Simulation summary

formula, symmetry, case, functional, remark, result
Nb, Im-3m, dissolved Cr, r²SCAN, this method missed its lab check, "equilibrium activation enthalpy of interstitial diffusion, with its most stable site as the zero of energy 2.80 eV"
molybdenum hemicarbide, No. 60, "Sn solute, element-rich limits at μi = μi(pure element) or where a vacancy formation energy reaches zero, other compounds neglected", RPBE on r2SCAN geometries, not checked against measurements, "Mo-rich equilibrium activation enthalpy of interstitial diffusion, with its most stable site as the zero of energy 5.12 eV; C-rich equilibrium activation enthalpy of interstitial diffusion, with its most stable site as the zero of energy 5.39 eV"
Ta, P42/mnm, dissolved Be, r²SCAN, this method missed its lab check, "equilibrium activation enthalpy of interstitial diffusion, with its most stable site as the zero of energy 1.90 eV"
tungsten monocarbide, No. 187, "Ir solute, element-rich limits at μi = μi(pure element) or where a vacancy formation energy reaches zero, other compounds neglected", r²SCAN, not checked against measurements, "W-rich equilibrium activation enthalpy of interstitial diffusion, with its most stable site as the zero of energy 10.65 eV; C-rich equilibrium activation enthalpy of interstitial diffusion, with its most stable site as the zero of energy 11.11 eV"
wolfram, No. 223, Si solute, RPBE on r2SCAN geometries, the same calculation in r2SCAN missed its lab check, "equilibrium activation enthalpy of interstitial diffusion, with its most stable site as the zero of energy 4.99 eV"
Nb4N3, I4/mmm, "dissolved Ge, rich limits set by the pure elements or spontaneous vacancies, ignoring other compounds", RPBE on r2SCAN geometries, not checked against measurements; this route is in doubt, "Nb-rich equilibrium activation enthalpy of interstitial diffusion, with its most stable site as the zero of energy 4.68 eV; N-rich equilibrium activation enthalpy of interstitial diffusion, with its most stable site as the zero of energy 6.05 eV"
hafnium diboride, No. 191, "Cr solute, element-rich limits at μi = μi(pure element) or where a vacancy formation energy reaches zero, other compounds neglected", RPBE on r2SCAN geometries, not checked against measurements; may not be converged with the cell's size; this route is in doubt, "Hf-rich equilibrium activation enthalpy of interstitial diffusion, with its most stable site as the zero of energy 8.31 eV; B-rich equilibrium activation enthalpy of interstitial diffusion, with its most stable site as the zero of energy 11.24 eV"
niobium mononitride, No. 187, "In solute, element-rich limits at μi = μi(pure element) or where a vacancy formation energy reaches zero, other compounds neglected", RPBE on r2SCAN geometries, not checked against measurements, "Nb-rich equilibrium activation enthalpy of interstitial diffusion, with its most stable site as the zero of energy 11.32 eV; N-rich equilibrium activation enthalpy of interstitial diffusion, with its most stable site as the zero of energy 13.23 eV"
zirconium, No. 194, Be solute, PBEsol on r2SCAN geometries, the same calculation in r2SCAN missed its lab check, "equilibrium activation enthalpy of interstitial diffusion, with its most stable site as the zero of energy 1.31 eV"
molybdenum monocarbide, No. 187, "Si solute, element-rich limits at μi = μi(pure element) or where a vacancy formation energy reaches zero, other compounds neglected", PBEsol on r2SCAN geometries, not checked against measurements, "Mo-rich equilibrium activation enthalpy of interstitial diffusion, with its most stable site as the zero of energy 3.91 eV; C-rich equilibrium activation enthalpy of interstitial diffusion, with its most stable site as the zero of energy 3.46 eV"
iridium dioxide, No. 136, "Pt solute, element-rich limits at μi = μi(pure element) or where a vacancy formation energy reaches zero, other compounds neglected", PBEsol on r2SCAN geometries, not checked against measurements; this route is in doubt, "Ir-rich equilibrium activation enthalpy of interstitial diffusion, with its most stable site as the zero of energy 5.67 eV; O-rich equilibrium activation enthalpy of interstitial diffusion, with its most stable site as the zero of energy 8.33 eV"
V2N, P-31m, "dissolved Au, rich limits set by the pure elements or spontaneous vacancies, ignoring other compounds", PBEsol on r2SCAN geometries, not checked against measurements, "V-rich equilibrium activation enthalpy of interstitial diffusion, with its most stable site as the zero of energy 4.06 eV; N-rich equilibrium activation enthalpy of interstitial diffusion, with its most stable site as the zero of energy 5.75 eV"
molybdenum monophosphide, No. 187, "Re solute, element-rich limits at μi = μi(pure element) or where a vacancy formation energy reaches zero, other compounds neglected", RPBE on r2SCAN geometries, not checked against measurements, "Mo-rich equilibrium activation enthalpy of interstitial diffusion, with its most stable site as the zero of energy 6.97 eV; P-rich equilibrium activation enthalpy of interstitial diffusion, with its most stable site as the zero of energy 8.22 eV"
ruthenium monosilicide, No. 221, "Be solute, element-rich limits at μi = μi(pure element) or where a vacancy formation energy reaches zero, other compounds neglected", r²SCAN, not checked against measurements, "Ru-rich equilibrium activation enthalpy of interstitial diffusion, with its most stable site as the zero of energy 5.69 eV; Si-rich equilibrium activation enthalpy of interstitial diffusion, with its most stable site as the zero of energy 5.42 eV"
tungsten silicide, No. 139, "Os solute, element-rich limits at μi = μi(pure element) or where a vacancy formation energy reaches zero, other compounds neglected", optB86b-vdW on r2SCAN geometries, not checked against measurements; may not be converged with the cell's size; this route is in doubt, "W-rich equilibrium activation enthalpy of interstitial diffusion, with its most stable site as the zero of energy 7.89 eV; Si-rich equilibrium activation enthalpy of interstitial diffusion, with its most stable site as the zero of energy 8.81 eV"
titanium monocarbide, No. 225, "Ta solute, element-rich limits at μi = μi(pure element) or where a vacancy formation energy reaches zero, other compounds neglected", optB86b-vdW on r2SCAN geometries, not checked against measurements; this route is in doubt, "Ti-rich equilibrium activation enthalpy of interstitial diffusion, with its most stable site as the zero of energy 12.08 eV; C-rich equilibrium activation enthalpy of interstitial diffusion, with its most stable site as the zero of energy 12.94 eV"
niobium(IV) carbide, No. 225, "V solute, element-rich limits at μi = μi(pure element) or where a vacancy formation energy reaches zero, other compounds neglected", r²SCAN, not checked against measurements; this route is in doubt, "Nb-rich equilibrium activation enthalpy of interstitial diffusion, with its most stable site as the zero of energy 8.03 eV; C-rich equilibrium activation enthalpy of interstitial diffusion, with its most stable site as the zero of energy 8.09 eV"
Ta2C, P-3m1, "dissolved Re, rich limits set by the pure elements or spontaneous vacancies, ignoring other compounds", RPBE on r2SCAN geometries, not checked against measurements, "Ta-rich equilibrium activation enthalpy of interstitial diffusion, with its most stable site as the zero of energy 8.55 eV; C-rich equilibrium activation enthalpy of interstitial diffusion, with its most stable site as the zero of energy 9.55 eV"
tantalum heminitride, No. 162, "Mg solute, element-rich limits at μi = μi(pure element) or where a vacancy formation energy reaches zero, other compounds neglected", r²SCAN, not checked against measurements, "Ta-rich equilibrium activation enthalpy of interstitial diffusion, with its most stable site as the zero of energy 8.33 eV; N-rich equilibrium activation enthalpy of interstitial diffusion, with its most stable site as the zero of energy 9.88 eV"
tantalum mononitride, No. 189, "Sn solute, element-rich limits at μi = μi(pure element) or where a vacancy formation energy reaches zero, other compounds neglected", r²SCAN, not checked against measurements; may not be converged with the cell's size; this route is in doubt, "Ta-rich equilibrium activation enthalpy of interstitial diffusion, with its most stable site as the zero of energy 10.95 eV; N-rich equilibrium activation enthalpy of interstitial diffusion, with its most stable site as the zero of energy 13.65 eV"
trinickel silicide, No. 221, "Ti solute, element-rich limits at μi = μi(pure element) or where a vacancy formation energy reaches zero, other compounds neglected", RPBE on r2SCAN geometries, not checked against measurements, "Ni-rich equilibrium activation enthalpy of interstitial diffusion, with its most stable site as the zero of energy 5.59 eV; Si-rich equilibrium activation enthalpy of interstitial diffusion, with its most stable site as the zero of energy 4.67 eV"
titanium disilicide, No. 63, "Ge solute, element-rich limits at μi = μi(pure element) or where a vacancy formation energy reaches zero, other compounds neglected", RPBE on r2SCAN geometries, not checked against measurements, "Ti-rich equilibrium activation enthalpy of interstitial diffusion, with its most stable site as the zero of energy 6.14 eV; Si-rich equilibrium activation enthalpy of interstitial diffusion, with its most stable site as the zero of energy 5.45 eV"
zirconium disilicide, No. 63, "Cu solute, element-rich limits at μi = μi(pure element) or where a vacancy formation energy reaches zero, other compounds neglected", PBEsol on r2SCAN geometries, not checked against measurements, "Zr-rich equilibrium activation enthalpy of interstitial diffusion, with its most stable site as the zero of energy 3.76 eV; Si-rich equilibrium activation enthalpy of interstitial diffusion, with its most stable site as the zero of energy 2.62 eV"
IrSi, Pnma, "dissolved Au, rich limits set by the pure elements or spontaneous vacancies, ignoring other compounds", PBEsol on r2SCAN geometries, not checked against measurements, "Ir-rich equilibrium activation enthalpy of interstitial diffusion, with its most stable site as the zero of energy 3.15 eV; Si-rich equilibrium activation enthalpy of interstitial diffusion, with its most stable site as the zero of energy 4.60 eV"
hafnium mononitride, No. 225, "Ge solute, element-rich limits at μi = μi(pure element) or where a vacancy formation energy reaches zero, other compounds neglected", optB86b-vdW on r2SCAN geometries, not checked against measurements, "Hf-rich equilibrium activation enthalpy of interstitial diffusion, with its most stable site as the zero of energy 8.92 eV; N-rich equilibrium activation enthalpy of interstitial diffusion, with its most stable site as the zero of energy 8.70 eV"
niobium disilicide, No. 180, "Co solute, element-rich limits at μi = μi(pure element) or where a vacancy formation energy reaches zero, other compounds neglected", RPBE on r2SCAN geometries, not checked against measurements, "Nb-rich equilibrium activation enthalpy of interstitial diffusion, with its most stable site as the zero of energy 2.83 eV; Si-rich equilibrium activation enthalpy of interstitial diffusion, with its most stable site as the zero of energy 2.92 eV"
moly disilicide, No. 139, "Os solute, element-rich limits at μi = μi(pure element) or where a vacancy formation energy reaches zero, other compounds neglected", r²SCAN, not checked against measurements; may not be converged with the cell's size; this route is in doubt, "Mo-rich equilibrium activation enthalpy of interstitial diffusion, with its most stable site as the zero of energy 7.79 eV; Si-rich equilibrium activation enthalpy of interstitial diffusion, with its most stable site as the zero of energy 9.20 eV"
rhodium monosilicide, No. 62, "Co solute, element-rich limits at μi = μi(pure element) or where a vacancy formation energy reaches zero, other compounds neglected", optB86b-vdW on r2SCAN geometries, not checked against measurements, "Rh-rich equilibrium activation enthalpy of interstitial diffusion, with its most stable site as the zero of energy 2.58 eV; Si-rich equilibrium activation enthalpy of interstitial diffusion, with its most stable site as the zero of energy 4.15 eV"
MoN, Pnma, "dissolved Pd, rich limits set by the pure elements or spontaneous vacancies, ignoring other compounds", optB86b-vdW on r2SCAN geometries, "not checked against measurements; the perfect host can distort, which makes this less sure; this route is in doubt", "Mo-rich equilibrium activation enthalpy of interstitial diffusion, with its most stable site as the zero of energy 7.06 eV; N-rich equilibrium activation enthalpy of interstitial diffusion, with its most stable site as the zero of energy 8.14 eV"
zirconium boride, No. 191, "Os solute, element-rich limits at μi = μi(pure element) or where a vacancy formation energy reaches zero, other compounds neglected", r²SCAN, not checked against measurements; may not be converged with the cell's size; this route is in doubt, "Zr-rich equilibrium activation enthalpy of interstitial diffusion, with its most stable site as the zero of energy 7.80 eV; B-rich equilibrium activation enthalpy of interstitial diffusion, with its most stable site as the zero of energy 10.44 eV"
TiN, Fm-3m, "dissolved Ir, rich limits set by the pure elements or spontaneous vacancies, ignoring other compounds", RPBE on r2SCAN geometries, not checked against measurements, "Ti-rich equilibrium activation enthalpy of interstitial diffusion, with its most stable site as the zero of energy 5.84 eV; N-rich equilibrium activation enthalpy of interstitial diffusion, with its most stable site as the zero of energy 7.04 eV"
titanium monosilicide, No. 62, "In solute, element-rich limits at μi = μi(pure element) or where a vacancy formation energy reaches zero, other compounds neglected", PBEsol on r2SCAN geometries, not checked against measurements, "Ti-rich equilibrium activation enthalpy of interstitial diffusion, with its most stable site as the zero of energy 7.16 eV; Si-rich equilibrium activation enthalpy of interstitial diffusion, with its most stable site as the zero of energy 5.46 eV"